Calculated properties

[r2SCAN on HSE06 geometries] baddeleyite-type hafnium(IV) oxide, N_O–H_i complex, charge +1, spin 1/2, on the O site with 3 Hf at a mean 2.08 Å, about C1 symmetry, nucleus: O with 3 Hf at 2.05 to 2.14 Å, 2.7 Å from the atom with the most spin (remark: this charge is never the stable one): quadrupole coupling eQVzz/h of ¹⁷O = 1.39 MHz, net spin on the atom (in its Voronoi cell) = 0.036 electrons
[optB88-vdW//rev-vdW-DF2] adsorbed SiHOC(CF3)(CHC(CF3)(O)) on Ir(211) (remark: the same calculation in rev-vdW-DF2 missed its lab check): formation energy (against H2O(g), CH4(g), SiH4(g), HF(g) and H2(g)) = 5.24 eV
[DD-r2SCAN] 4H-carborundum, Ta_i, net spin 1 μB at charge +4 and 0 μB at charge +3 (remark: the same atoms are lower as another defect; an unsure charge correction; such values missed their lab check): emission width at 0 K (electron capture at charge +4) = 0.34 eV
[r2SCAN with half a core hole] amorphous oxide of In and Zn in the atomic ratio 1:3, O atom (neighbours In at 2.08 Å (which has 5 O), Zn at 2.12 Å (5 O), Zn at 2.15 Å (4 O), In at 2.21 Å (5 O); 2.87 Å from the defect) at an O vacancy (charge +2; the missing O was bonded to 2 In and 2 Zn; nearest metals In at 1.6 Å, Zn at 2.8 Å, In at 2.8 Å, Zn at 3.2 Å and Zn at 3.2 Å), 1 eV broadening, energy scale calibrated to ZnO's measured peak (remark: such values missed their lab check; a learned potential made the glass; includes a lasting rearrangement of the glass): onset of the O K-edge absorption (where the cross-section reaches 0.25 Mb) = 530.91 eV, centroid of the O K-edge absorption (over 528 to 548 eV) = 538.16 eV, peak energy of the O K-edge absorption (1st of 4 peaks) = 532.5 eV, peak energy of the O K-edge absorption (2nd of 4 peaks) = 535.0 eV, peak energy of the O K-edge absorption (3rd of 4 peaks) = 538.5 eV, peak energy of the O K-edge absorption (4th of 4 peaks) = 547.1 eV
[r2SCAN+rVV10] noncentrosymmetric orthorhombic Pca2₁ polymorph of ZrO2, clamped to the polar phase's (111) plane at -1% biaxial strain, in its own lowest orientation (remark: not checked against measurements): shortest edge of the pseudocubic cell = 5.049 Å, middle edge of the pseudocubic cell = 5.060 Å, longest edge of the pseudocubic cell = 5.247 Å
[transition-state theory on rev-vdW-DF2//r2SCAN+rVV10] clean Si(001)-2x1, Ge top layer, reaction Si (second layer) + Ge (top layer) → Si (top layer) + Ge (second layer) (direct exchange between the top two layers; the two bonded atoms swap places directly, with no adatom or vacancy to help), 2.36 nm² cell (remark: not checked against measurements): log10 of the rate constant of crossing the barrier in s⁻¹ (400 °C) = 3.0, log10 of the rate constant of crossing the barrier in s⁻¹ (600 °C) = 5.4, log10 of the rate constant of crossing the barrier in s⁻¹ (800 °C) = 7.0, log10 of the rate constant of crossing the barrier in s⁻¹ (1000 °C) = 8.0
[LAK on r2SCAN geometries] underdense amorphous InGaZnO4 of density 4.75 g/cm³, Ga atom (bonded to 4 O at 1.78 to 1.86 Å), defect-free, quenched sample 1 (remark: such values missed their lab check; a learned potential made the glass; the sign means little, as η is near 1): quadrupole coupling C_Q of ⁷¹Ga = -13.6 MHz
[a collision-limit estimate on PBE0-D3(BJ)] gas-phase reaction GaCl3(PH3) → GaCl3 + PH3 (remark: not checked against measurements): log10 of an upper bound on the high-pressure rate constant in s⁻¹ (200 °C) = 9.2, log10 of an upper bound on the high-pressure rate constant in s⁻¹ (300 °C) = 10.5, log10 of an upper bound on the high-pressure rate constant in s⁻¹ (400 °C) = 11.5
[HSE06-D3(BJ)//r2SCAN+rVV10] methylated amorphous SiO2 (a model of SiOCH), with 2.8 Si-CH3 and 1.4 OH per nm², carrying the product of C-H* + RuO4 → C-(RuO4·H)*, reaction RuO2(OH)(μ-O)* + H2 → RuHO2(μ-O)* + H2O, 1.45 nm² cell (remark: not checked against measurements; one patch of a glass that a learned potential made; the gaseous product is hardly bound there; the slab may have a lower form): reaction energy (from the separated reactants to the adsorbed products) = 0.15 eV
[PBEsol ΔSCF on r2SCAN+rVV10 geometries] Ru(0001)-p(2×2)-O (θ = 1/4, hcp sites), C atom (bonded to H and 2 C, and to Ru of the surface; one of 6 alike) of intact adsorbed benzene, coverage 0.99 per nm² (remark: its lab check passed, but had no case like this): core-level C 1s binding energy (from the Fermi level, calibrated to one measured line) = 284.24 eV
[r2SCAN+rVV10] Si(OEt)4 adsorbed on bare C54-TiSi2(001), coverage 0.64 per nm², intact (remark: not checked against measurements; the thin slab distorts; the surface is metastable, as it has a lower form): adsorption energy (negative if bound) = -1.95 eV
[harmonic transition-state theory on RPBE//rev-vdW-DF2] surface reaction cyclo[CH2CH2CH2CHCHCH](ads) → chd(ads) + H(ads) on Mo(111), chd: 1,3-cyclohexadiene: log10 of the forward rate constant in s⁻¹ (200 °C) = 10.6, log10 of the forward rate constant in s⁻¹ (300 °C) = 11.1, log10 of the forward rate constant in s⁻¹ (400 °C) = 11.4, log10 of the backward rate constant in s⁻¹ (300 °C, per site at unit coverages) = 7.9
[TASK] an O vacancy near the interface of amorphous Al2O3 on amorphous InGa3Zn2O8, 3.9 Å into the amorphous InGa3Zn2O8 from interface 2, at a site bonded to 2 Ga + 1 Zn (remark: one site in one model; a metastable level in HSE06; the same calculation in HSE06 missed its lab check): transition level above valence band of amorphous InGa3Zn2O8 (+1/0) = 1.09 eV
[optB88-vdW//rev-vdW-DF2] C2H4 adsorbed on Mo/Si-terminated tetragonal MoSi2(110) (remark: the same calculation in rev-vdW-DF2 missed its lab check): adsorption energy (negative if bound) = -1.14 eV, formation energy (against CH4(g) and H2(g)) = 1.17 eV
[rev-vdW-DF2] C2H5 adsorbed on Si-terminated IrSi(011) (axes b < a < c): shortest bond from adsorbate C to surface Si = 1.90 Å, C-H bond length within the adsorbate = 1.10 Å, C-C bond length within the adsorbate = 1.53 Å
[DFT (r2SCAN)] amorphous oxide of In and Zn in the atomic ratio 5:1, O atom (bonded to 4 In; 2.89 Å from the defect) at an O vacancy holding two H (charge 0; as two H on metals; the missing O was bonded to 4 In and 1 Zn; nearest metals Zn at 1.7 Å, In at 2.4 Å, In at 2.6 Å, In at 2.7 Å and In at 2.7 Å) (remark: not checked against measurements; a learned potential made the glass; with the core hole its sign may differ): initial-state O 1s binding-energy shift (relative to its element's mean in the defect-free film) = 0.32 eV, initial-state O 1s binding-energy shift (relative to the same atom without the defect) = -0.01 eV
[transition-state theory on PBE0-D3(BJ)] the gas-phase reaction SiHMe3 + HF → SiMe3F + H2 (remark: not checked against measurements; the barrier from the reactants' complex may be much higher): log10 of the rate per molecule in s⁻¹ under 100 Pa of the co-reactant (200 °C) = -9.1, log10 of the rate per molecule in s⁻¹ under 100 Pa of the co-reactant (300 °C) = -6.9, log10 of the rate per molecule in s⁻¹ under 100 Pa of the co-reactant (400 °C) = -5.4
[r2SCAN ΔSCF] amorphous In-Ga-Zn-O (In:Ga:Zn = 5:1:6), In atom (neighbours O at 2.11, 2.13, 2.15 and 2.25 Å; H at 1.85 Å; nearest metal Ga at 3.20 Å; 1.65 Å from the defect) at an O vacancy holding one H (charge -1; as H on metal; the missing O was bonded to 4 In; nearest metals In at 1.7 Å, In at 2.2 Å, In at 2.3 Å, In at 2.6 Å and In at 3.7 Å) (remark: not checked against measurements; a learned potential made the glass; it may ionize in a larger cell; metals trap two of the electrons, and in HSE06 such forms are almost never as stable as charge +1; without the cell's charged background, about 0.2 eV higher per unit of positive charge): core-level In 3d binding-energy shift (relative to its element's mean in the defect-free film) = 0.10 eV
[r2SCAN+rVV10//rev-vdW-DF2] the reaction CH3NHC* → CH3NC* + H* on Si-terminated MnP-type RhSi(011) (axes b < a < c) (remark: the same calculation in rev-vdW-DF2 missed its lab check): activation barrier from the adsorbed reactant = 1.11 eV
[ωB97X-D3(BJ)] gaseous CoI2⁺, quintet, cation of: cobalt diiodide (remark: a ground state's spin is unsure): harmonic wavenumber (mode 1 of 4 in ascending order) = 35 cm-1, harmonic wavenumber (mode 2 of 4 in ascending order) = 37 cm-1, harmonic wavenumber (mode 3 of 4 in ascending order) = 150 cm-1, harmonic wavenumber (mode 4 of 4 in ascending order) = 273 cm-1
[optB88-vdW//r2SCAN+rVV10] 2×1-reconstructed Si(100) with both atoms of each dimer terminated by one H apiece, reaction MoO2Cl2 → MoOCl2* + O*, 1.18 nm² cell (remark: r2SCAN+rVV10 missed its lab check on barriers; a lower, reacted state exists; a spin crossing wasn't calculated; a structure isn't fully relaxed; the path was followed in a higher electronic state): activation barrier (from the adsorbed state) = 1.13 eV
[LDA on r2SCAN+rVV10 geometries] orthorhombic (Pca2_1) Hf0.5Zr0.5O2(001) ferroelectric capacitor with W(110) electrodes at zero bias, 8 cation planes thick, ordered alloy, bcc W strained to fit the film, abrupt single-domain model, polarization counted from cubic fluorite, with 1/2 O removed and 1/2 N added for each outermost cation at its top interface, polarized toward the top interface (remark: the same calculation in HSE06 missed its lab check): electron barrier (interface that the polarization points away from) = 1.22 eV, electron barrier (interface that the polarization points toward) = 0.95 eV, hole barrier (interface that the polarization points away from) = 2.77 eV, hole barrier (interface that the polarization points toward) = 3.04 eV
[scalar-relativistic CCSD(T)] an isolated pair of neutral Hg and Bi atoms, lowest electronic state found, classical scattering by the repulsive part of the potential, by centre-of-mass energy (remark: not checked against measurements): momentum-transfer cross section (at 100 eV) = 6.33 Å², momentum-transfer cross section (at 300 eV) = 4.26 Å²
[DFT (r2SCAN)] polar o-ZrO2 with 6.25% of the cations replaced by Zn and 3.12% of the O sites left vacant as compensation, stress-free, one quasi-random Zr30Zn2O62 cell (remark: not checked against measurements): computed band gap (counting any defect levels) = 4.03 eV